NbTiCN (space group R3m) by GGA-PBE => density of states N(E) averaged over approximately EF ± 0.2 eV 0.339 states/eV per atom, Fermi velocity averaged over the Fermi surface 6.373 10⁵ m/s
PbSi9 (space group I-4), +5.4% [110]/[001] shear strain by GGA-PBE => energy relative to the unstrained structure 13.05 meV/atom, σ_shear 3.514 GPa
WSeTe (space group P-6m2), P-6m2 chemical order, 7% hetero-pairs by r²SCAN (remark: doubtful: it includes the strain energy of another functional's geometry) => total energy with respect to the P-6m2 configuration with 0% unlike-atom pairs -0.570 meV/atom
L12 Fe3Ga by r²SCAN => density of states N(E) averaged over approximately EF ± 0.2 eV 0.400 states/eV per atom, Fermi velocity averaged over the Fermi surface 3.587 10⁵ m/s, near-EF spin polarization -42.80 %, shear modulus (VRH average) 60.79 GPa, Young's modulus (Voigt–Reuss–Hill average) 163.2 GPa, elastic stiffness constant C11 196.2 GPa
SnSi3Ge4 (space group P-4m2), -0.8% uniaxial strain along [001] by GFN1-xTB (tight binding) (remark: doubtful: the gap is so narrow that the bands may be inverted) => hole effective mass mh* harmonically averaged over directions 0.130 mₑ
wurtzite zinc oxide, +2% strain along [1-100], no Poisson relaxation by HSE06@PBE => theoretical band gap Eg 2.61 eV [experiment: unstrained ZnO (wurtzite, P63mc): band gap = 3.2 eV]
B2 TiCu (space group Pm-3m) by LDA (remark: doubtful) => density of states N(E) averaged over approximately EF ± 0.2 eV 1.337 states/eV per atom, near-EF spin polarization 0.68 %
CdZnSSe (space group P3m1), -1% biaxial strain in the (0001) plane by GGA-PBE => volume per atom 24.3 Å3/atom
Y6InAlN8 (space group C2/m) by GGA-PBEsol => average of the 6 shortest interatomic distances from the In site 2.349 Å
CdZnSnO4 (space group Pmma), uniaxial strain ∥ [001]: -1.5% by GGA-PBEsol => theoretical direct gap Eg,dir 0.629 eV
GeSSe, freestanding sheet by GGA-PBE (remark: doubtful) => ionization energy 6.04 eV
GaB3N2P2 (space group Pmm2) by PBE+D3(BJ) => electron band mass 0.47 mₑ